r²SCAN+rVV10 gives Fm-3m AgCl(100) on top of C2221 BaNb2O6(021) a work of interfacial separation of 0.629 J m⁻², a minimum distance across the interface d_min of 2.24 Å and an interfacial dipole of 0.614 eV.
r²SCAN+rVV10 gives Fm-3m SrF2(110) on I4mm BaSrTi2O6(100) [perovskite (110)] a work of interfacial separation of 0.760 J m⁻², a minimum distance across the interface d_min of 2.42 Å and an interfacial dipole of -1.42 eV.